{"compound": "Pb3Sn2SeTe4", "space_group": "I4/mmm", "system": "(110) surface, 9.5 Å film", "method": "HSE06", "E_surf [J m-2]": 0.21}
{"compound": "B3Ga4P7", "space_group": "Cm, No. 8", "system": "neutral phosphorus-site vacancy (site 5 of 7), 42-atom host supercell", "method": "HSE06", "calculated width of the largest electronic gap close to E_F [eV]": 0.486, "calculated gap between the highest occupied and lowest unoccupied levels [eV]": 0.486, "total spin magnetic moment of the cell [Bohr magnetons]": 1, "largest atomic spin magnetic moment [Bohr magnetons]": 0.325}
{"compound": "Hf5N6Y", "space_group": "C2/m, No. 12", "system": "(010) face, thickness t = 4.8 Å", "method": "HSE06", "calculated VBM–CBM gap [eV]": 0.00}
{"compound": "IrCu3", "space_group": "P63/mmc", "system": "(10-10) surface, 13.4 Å film", "method": "HSE06", "DOS within ~0.2 eV of E_F [states/eV per atom]": 0.518}
{"compound": "PdPtZn4", "system": "(100) slab, roughly 8 angstroms thick, using the ordered phase's crystallographic axes, outermost zinc atoms replaced by magnesium", "method": "HSE06", "calculated VBM–CBM gap [eV]": 0.00}
{"compound": "ordered ZnSn0.5Ge0.5As2", "space_group": "I-4, No. 82", "system": "(100) face, thickness t = 14.4 Å", "method": "r2SCAN", "IP [eV]": 5.19}
{"compound": "AgFe2S3", "system": "(001) slab, around 11 Å in thickness", "method": "PBEsol", "workfunction [eV]": 5.20}
{"compound": "ZnSn2Bi", "space_group": "R3m", "method": "r2SCAN", "enthalpy of formation [eV per atom]": 0.17}
{"compound": "PtSi2Ti2", "space_group": "P4/mbm, No. 127", "method": "PET-MAD-S 1.6 (machine-learned potential)", "remark": "without LO-TO splitting", "maximum zone-center phonon frequency (no LO-TO splitting) [cm-1]": 469}
{"compound": "PdPt4Zr", "space_group": "Cmcm, No. 63", "method": "PET-OMAD-S (machine-learned potential)", "remark": "without LO-TO splitting", "maximum zone-center phonon frequency (no LO-TO splitting) [cm-1]": 205}
{"compound": "Mo2Ta3W3", "space_group": "Amm2, No. 38", "system": "neutral tantalum-site vacancy (next to 2 Mo, 2 Ta and 4 W), relative to the pure elements, supercell of 32 atoms", "method": "HSE06", "remark": "doubtful: it includes the strain energy of another functional's geometry", "defect formation energy [eV]": 4.75}
{"compound": "C2MoU", "space_group": "Pnma, No. 62", "system": "(001) face, thickness t = 16.5 Å", "method": "HISS", "remark": "doubtful: it includes the strain energy of another functional's geometry", "E_surf [J m-2]": 3.30}
{"compound": "Al5N4P", "space_group": "I-4m2, No. 119", "method": "LDA", "DOS within ~0.4 eV of E_F [states/eV per atom]": 0.066}
{"compound": "Cr3Ni", "space_group": "Pm-3n", "system": "Au substituting for Ni, 1 in 8", "method": "r2SCAN+rVV10", "energy of substitution [eV]": 1.13}
{"compound": "Ta3VS10", "space_group": "Pm", "method": "r2SCAN+D3(BJ)", "remark": "doubtful", "hole conductivity effective mass (directional harmonic mean) [m₀]": 1.682}
{"compound": "CsKZn2As2", "space_group": "P-3m1", "system": "(11-20) surface, 8.4 Å film", "method": "PET-MAD-S 1.6 (machine-learned potential)", "E_surf [J m-2]": 0.45}